DFT results

We ran RPBE + transition-state theory with a kT/h prefactor on a Si dangling bond (backed by three Si, a model of the Pb1 centre) near the interface of Si₄O₅N₂ on a Si(001) substrate (1.0 Å into the Si from interface 2, total charge 0, reaction: Si-H → bare Si + H in a nearby bond) (remark: one path at one site in one model; the same calculation in HSE06 missed its lab check) and found that its log10 k_f (k_f in s⁻¹, ZPE-corrected) at 125 °C is -14.5 and its log10 k_f (k_f in s⁻¹, ZPE-corrected) at 400 °C is -3.1.
We ran HISS + transition-state theory with a kT/h prefactor on a regular O atom near the interface of amorphous SiO2 on amorphous InGaZnO4 (4.2 Å into the amorphous InGaZnO4 from interface 1, total charge +1, reaction: O-H → H on another O, sought towards the channel's middle) (remark: one path at one site in one model; the reactants have a lower arrangement; not checked against measurements) and found that its log10 k_f (k_f in s⁻¹, ZPE-corrected) at 125 °C is 9.4 and its log10 k_f (k_f in s⁻¹, ZPE-corrected) at 400 °C is 11.1.
When an N dangling bond (backed by two Si) near the interface of Si₃N₄ on the polar faces of GaN (2.7 Å into the amorphous Si3N4 from interface 1, the Ga face, (0001), of GaN against Si3N4, total charge 0, reaction: N-H + H′2 → N-H′ + HH′) is calculated with r2SCAN + transition-state theory with a kT/h prefactor (remark: one path at one site in one model; the bonds that change differ from those named; more than one step, with one saddle converged; not checked against measurements), the log10 k_f (k_f in s⁻¹, ZPE-corrected) at 125 °C is 10.9, the log10 k_f (k_f in s⁻¹, ZPE-corrected) at 400 °C is 12.0, the log10 of the reverse-reaction rate per second with zero-point vibrational energy correction, 125 °C is -3.5 and the log10 of the reverse-reaction rate per second with zero-point vibrational energy correction, 400 °C is 3.4.
We ran HISS + transition-state theory with a kT/h prefactor on missing O atom near the interface of amorphous Al₂O₃ with amorphous In₃GaZn₂O₈ (6.7 Å into the amorphous In3GaZn2O8 from interface 2, total charge +2, reaction: H in the O vacancy + H on a nearby anion → the vacancy + H2) (remark: one path at one site in one model; an end point may not be fully relaxed; not checked against measurements) and found that its log10 k_f (k_f in s⁻¹, ZPE-corrected) at 125 °C is 10.8 and its log10 k_f (k_f in s⁻¹, ZPE-corrected) at 400 °C is 11.9.
When a Si dangling bond with three Si back-bonds in the near-interface region of Si(001) covered by Al₂O₃ (0.9 Å into the Si from interface 1, the upper (001) face of Si against Al2O3, total charge 0, reaction: Si• + H2 → Si-H + H) is calculated with LC-ωPBE + transition-state theory with a kT/h prefactor (remark: one path at one site in one model; the bonds that change differ from those named; the released atom ends up bonded, not free; the same calculation in HSE06 missed its lab check), the log10 k_f (k_f in s⁻¹, ZPE-corrected) at 125 °C is 1.0, the log10 k_f (k_f in s⁻¹, ZPE-corrected) at 400 °C is 6.1, the log10 of the reverse-reaction rate per second with zero-point vibrational energy correction, 125 °C is -7.3 and the log10 of the reverse-reaction rate per second with zero-point vibrational energy correction, 400 °C is 1.2.
When a Si dangling bond (backed by three Si, a model of the Pb1 centre) near the interface of SiO2 on Si(001) (model 3) (1.0 Å into the Si from interface 1, total charge 0, reaction: Si• + H2 → Si-H + H) is calculated with LC-ωPBE + transition-state theory with a kT/h prefactor (remark: one path at one site in one model; the same calculation in HSE06 missed its lab check), the log10 k_f (k_f in s⁻¹, ZPE-corrected) at 125 °C is -0.5, the log10 k_f (k_f in s⁻¹, ZPE-corrected) at 400 °C is 5.2, the log10 of the reverse-reaction rate per second with zero-point vibrational energy correction, 125 °C is 10.4 and the log10 of the reverse-reaction rate per second with zero-point vibrational energy correction, 400 °C is 11.7.
When a regular In-O bond near the interface of amorphous Al2O3 on amorphous InGaZnO4 (3.3 Å into the amorphous InGaZnO4 from interface 2, total charge 0, reaction: In-O + NH3 → In-NH2 + H-O) is calculated with HSE06 + transition-state theory with a kT/h prefactor (remark: one path at one site in one model; not checked against measurements), the log10 k_f (k_f in s⁻¹, ZPE-corrected) at 125 °C is 1.4, the log10 k_f (k_f in s⁻¹, ZPE-corrected) at 400 °C is 6.3, the log10 of the reverse-reaction rate per second with zero-point vibrational energy correction, 125 °C is 6.6 and the log10 of the reverse-reaction rate per second with zero-point vibrational energy correction, 400 °C is 9.4.
We ran HISS + transition-state theory with a kT/h prefactor on an unsaturated bond on a Si atom bonded to three C atoms, close to the interface of SiO₂ on the polar faces of 4H-SiC, model 2 (0.7 Å into the 4H-SiC from interface 1, the Si face, (0001), of 4H-SiC against SiO2, total charge 0, reaction: Si• + H2 → Si-H + H) (remark: one path at one site in one model; the same calculation in HSE06 missed its lab check) and found that its log10 k_f (k_f in s⁻¹, ZPE-corrected) at 125 °C is 7.2 and its log10 k_f (k_f in s⁻¹, ZPE-corrected) at 400 °C is 9.8.
When a regular Hf-O bond near the interface of amorphous HfO2 on amorphous In2O3 (2.0 Å into the amorphous HfO2 from interface 1, total charge 0, reaction: Hf-O + H2O → Hf-OH + H-O) is calculated with HSE06 + transition-state theory with a kT/h prefactor (remark: one path at one site in one model; the bonds that change differ from those named; may include a change elsewhere in the stack; not checked against measurements), the log10 k_f (k_f in s⁻¹, ZPE-corrected) at 125 °C is -4.9, the log10 k_f (k_f in s⁻¹, ZPE-corrected) at 400 °C is 2.6, the log10 of the reverse-reaction rate per second with zero-point vibrational energy correction, 125 °C is -4.7 and the log10 of the reverse-reaction rate per second with zero-point vibrational energy correction, 400 °C is 2.7.
When AsGaIn≡As• near Al₂O₃ on As-terminated In₀.₅Ga₀.₅As(001) (1.3 Å into the In0.5Ga0.5As from interface 1, the upper As-terminated (001) face of In0.5Ga0.5As against Al2O3, total charge 0, reaction: As-H + H′2 → As-H′ + HH′) is calculated with HSE06 + transition-state theory with a kT/h prefactor (remark: one path at one site in one model; not checked against measurements), the log10 k_f (k_f in s⁻¹, ZPE-corrected) at 125 °C is -14.6, the log10 k_f (k_f in s⁻¹, ZPE-corrected) at 400 °C is -3.2, the log10 of the reverse-reaction rate per second with zero-point vibrational energy correction, 125 °C is -8.4 and the log10 of the reverse-reaction rate per second with zero-point vibrational energy correction, 400 °C is 0.5.
When an O vacancy near the interface of amorphous La2O3 on amorphous SiO2 (6.1 Å into the amorphous La2O3 from interface 1, total charge +1, reaction: H in the O vacancy → the vacancy + H on a nearby anion) is calculated with HISS + transition-state theory with a kT/h prefactor (remark: one path at one site in one model; may include a change elsewhere in the stack; a lower spin state wasn't relaxed; not checked against measurements), the log10 k_f (k_f in s⁻¹, ZPE-corrected) at 125 °C is -18.9, the log10 k_f (k_f in s⁻¹, ZPE-corrected) at 400 °C is -5.7, the log10 of the reverse-reaction rate per second with zero-point vibrational energy correction, 125 °C is 4.0 and the log10 of the reverse-reaction rate per second with zero-point vibrational energy correction, 400 °C is 7.9.
When normal Zn-O bond near the interface of a-Al₂O₃ on a-InGa₃Zn₂O₈ (1.6 Å into the amorphous InGa3Zn2O8 from interface 1, total charge 0, reaction: Zn-O + H2O → Zn-OH + H-O) is calculated with HISS + transition-state theory with a kT/h prefactor (remark: one path at one site in one model; the bonds that change differ from those named; not checked against measurements), the log10 k_f (k_f in s⁻¹, ZPE-corrected) at 125 °C is 2.1, the log10 k_f (k_f in s⁻¹, ZPE-corrected) at 400 °C is 6.8, the log10 of the reverse-reaction rate per second with zero-point vibrational energy correction, 125 °C is 7.3 and the log10 of the reverse-reaction rate per second with zero-point vibrational energy correction, 400 °C is 9.8.
When a Ge dangling bond with three Ge back-bonds in the near-interface region of Ge(001) covered by SiO₂ (0.7 Å into the Ge from interface 1, total charge 0, reaction: Ge• + H2 → Ge-H + H) is calculated with HISS + transition-state theory with a kT/h prefactor (remark: one path at one site in one model; not checked against measurements), the log10 k_f (k_f in s⁻¹, ZPE-corrected) at 125 °C is -4.0 and the log10 k_f (k_f in s⁻¹, ZPE-corrected) at 400 °C is 3.1.
When a Ge dangling bond with three Ge back-bonds in the near-interface region of Ge(001) covered by GeO₂ (0.9 Å into the Ge from interface 1, total charge 0, reaction: Ge• + H2 → Ge-H + H) is calculated with HSE06 + transition-state theory with a kT/h prefactor (remark: one path at one site in one model; not checked against measurements), the log10 k_f (k_f in s⁻¹, ZPE-corrected) at 125 °C is -3.9 and the log10 k_f (k_f in s⁻¹, ZPE-corrected) at 400 °C is 3.2.
We ran RPBE + transition-state theory with a kT/h prefactor on a dangling bond on a Si atom back-bonded to three Si, near the interface between SiO₂ and Si-strained Si₀.₇₅Ge₀.₂₅(001) (0.8 Å into the Si0.75Ge0.25 from interface 2, total charge 0, reaction: Si-H + H′2 → Si-H′ + HH′) (remark: one path at one site in one model; the same calculation in HSE06 missed its lab check) and found that its log10 k_f (k_f in s⁻¹, ZPE-corrected) at 125 °C is -16.5, its log10 k_f (k_f in s⁻¹, ZPE-corrected) at 400 °C is -4.3, its log10 of the reverse-reaction rate per second with zero-point vibrational energy correction, 125 °C is -16.5 and its log10 of the reverse-reaction rate per second with zero-point vibrational energy correction, 400 °C is -4.3.
We ran RPBE + transition-state theory with a kT/h prefactor on an O vacancy in the interfacial region of orthorhombic Hf₀.₅Zr₀.₅O₂(100) on amorphous SiO₂ (1.8 Å into the orthorhombic Hf0.5Zr0.5O2 from interface 1, total charge 0, reaction: the O vacancy + H2 → 2 H on its cations) (remark: one path at one site in one model; not checked against measurements) and found that its log10 k_f (k_f in s⁻¹, ZPE-corrected) at 125 °C is 5.8, its log10 k_f (k_f in s⁻¹, ZPE-corrected) at 400 °C is 8.9, its log10 of the reverse-reaction rate per second with zero-point vibrational energy correction, 125 °C is -4.5 and its log10 of the reverse-reaction rate per second with zero-point vibrational energy correction, 400 °C is 2.8.
We ran r2SCAN+rVV10 + transition-state theory with a kT/h prefactor on a regular Hf-O bond near the interface of amorphous HfO2 on monolayer WS2 (2.2 Å into the amorphous HfO2 from interface 1, total charge 0, reaction: Hf-O + H2 → Hf-H + H-O) (remark: one path at one site in one model; not checked against measurements) and found that its log10 k_f (k_f in s⁻¹, ZPE-corrected) at 125 °C is 6.0 and its log10 k_f (k_f in s⁻¹, ZPE-corrected) at 400 °C is 9.1.
When missing O atom near the interface of amorphous HfO₂ with amorphous InGaZn₄O₇ (0.9 Å into the amorphous InGaZn4O7 from interface 2, total charge 0, reaction: the O vacancy + H2 → 2 H on its cations) is calculated with RPBE + transition-state theory with a kT/h prefactor (remark: one path at one site in one model; more than one step, with one saddle converged; not checked against measurements), the log10 k_f (k_f in s⁻¹, ZPE-corrected) at 125 °C is 10.1, the log10 k_f (k_f in s⁻¹, ZPE-corrected) at 400 °C is 11.5, the log10 of the reverse-reaction rate per second with zero-point vibrational energy correction, 125 °C is 7.2 and the log10 of the reverse-reaction rate per second with zero-point vibrational energy correction, 400 °C is 9.8.
We ran RPBE + transition-state theory with a kT/h prefactor on an O vacancy near the interface of HfO₂/SiO₂ on the Si(110) substrate (0.5 Å into the amorphous SiO2 from interface 1, the upper (110) face of Si against SiO2, total charge 0, reaction: Si-Si + H2 → Si-H + H-Si) (remark: one path at one site in one model; not checked against measurements) and found that its log10 k_f (k_f in s⁻¹, ZPE-corrected) at 125 °C is -0.2, its log10 k_f (k_f in s⁻¹, ZPE-corrected) at 400 °C is 5.4, its log10 of the reverse-reaction rate per second with zero-point vibrational energy correction, 125 °C is -8.3 and its log10 of the reverse-reaction rate per second with zero-point vibrational energy correction, 400 °C is 0.6.
We ran RPBE + transition-state theory with a kT/h prefactor on a regular Hf-O bond near the interface of amorphous HfO2 on monolayer MoS2 (2.1 Å into the amorphous HfO2 from interface 1, total charge 0, reaction: Hf-O + H2 → Hf-H + H-O) (remark: one path at one site in one model; not checked against measurements) and found that its log10 k_f (k_f in s⁻¹, ZPE-corrected) at 125 °C is 7.1 and its log10 k_f (k_f in s⁻¹, ZPE-corrected) at 400 °C is 9.7.
When a near-interface Si dangling bond with two Si and one Ge back-bonds in the HfO₂/SiO₂/Si-strained Si₀.₇₅Ge₀.₂₅(001) stack (0.4 Å into the Si0.75Ge0.25 from interface 1, the upper (001) face of Si0.75Ge0.25 against SiO2, total charge 0, reaction: Si• + H2 → Si-H + H) is calculated with HISS + transition-state theory with a kT/h prefactor (remark: one path at one site in one model; the released atom ends up bonded, not free; the same calculation in HSE06 missed its lab check), the log10 k_f (k_f in s⁻¹, ZPE-corrected) at 125 °C is -1.6 and the log10 k_f (k_f in s⁻¹, ZPE-corrected) at 400 °C is 4.5.
We ran HISS + transition-state theory with a kT/h prefactor on near-interfacial oxygen vacancy in the Al₂O₃/Al₀.₂₅Ga₀.₇₅N(0001) system (0.8 Å into the amorphous Al2O3 from interface 1, the Ga face, (0001), of Al0.25Ga0.75N against Al2O3, total charge +1, reaction: H in the O vacancy → the vacancy + H on a nearby anion) (remark: one path at one site in one model; not checked against measurements) and found that its log10 k_f (k_f in s⁻¹, ZPE-corrected) at 125 °C is -14.5, its log10 k_f (k_f in s⁻¹, ZPE-corrected) at 400 °C is -3.0, its log10 of the reverse-reaction rate per second with zero-point vibrational energy correction, 125 °C is 5.5 and its log10 of the reverse-reaction rate per second with zero-point vibrational energy correction, 400 °C is 8.7.
We ran HSE06 + transition-state theory with a kT/h prefactor on a regular Ga-O bond near the interface of amorphous HfO2 on amorphous InGa3Zn2O8 (1.6 Å into the amorphous InGa3Zn2O8 from interface 2, total charge 0, reaction: Ga-O + H2O → Ga-OH + H-O) (remark: one path at one site in one model; not checked against measurements) and found that its log10 k_f (k_f in s⁻¹, ZPE-corrected) at 125 °C is -15.1, its log10 k_f (k_f in s⁻¹, ZPE-corrected) at 400 °C is -3.4, its log10 of the reverse-reaction rate per second with zero-point vibrational energy correction, 125 °C is -13.0 and its log10 of the reverse-reaction rate per second with zero-point vibrational energy correction, 400 °C is -2.2.
When normal Si-O bond near the interface of a-ZrO₂ on a-SiO₂ (1.4 Å into the amorphous SiO2 from interface 1, total charge 0, reaction: Si-O + H2 → Si-H + H-O) is calculated with HISS + transition-state theory with a kT/h prefactor (remark: one path at one site in one model; not checked against measurements), the log10 k_f (k_f in s⁻¹, ZPE-corrected) at 125 °C is -41.1 and the log10 k_f (k_f in s⁻¹, ZPE-corrected) at 400 °C is -18.8.